Calculated properties

extra O atom at an interstitial site near the amorphous Al₂O₃/amorphous InGaZn₄O₇ interface, 7.0 Å into the amorphous InGaZn4O7 from interface 2, bonded to 1 In + 3 Zn at charge +2, bonded to 1 Ga + 2 In + 1 Zn at charge -2 by r2SCAN (remark: one site in one model; the glass itself may hold the carrier; the defect moves or rebonds away from this site; not converged with the cell's size; the same calculation in HSE06 missed its lab check) => transition level above valence band of amorphous InGaZn4O7 (0/-2) 0.48 eV
In substituting for Hf near the a-HfO₂/a-InGaZn₄O₇ interface, distance to interface 1 = 0.7 Å, in a-HfO₂, O coordination number 5 by HSE06 (remark: one site in one model; a metastable level; this method missed its lab check) => transition level above valence band of amorphous InGaZn4O7 (+1/0) 1.64 eV, transition level below conduction band of amorphous InGaZn4O7 (+1/0) 0.84 eV, transition level above valence band of amorphous HfO2 (+1/0) 1.36 eV, transition level below conduction band of amorphous HfO2 (+1/0) 4.19 eV, transition level above valence band of amorphous InGaZn4O7 (0/-1) 1.44 eV, transition level below conduction band of amorphous InGaZn4O7 (0/-1) 1.04 eV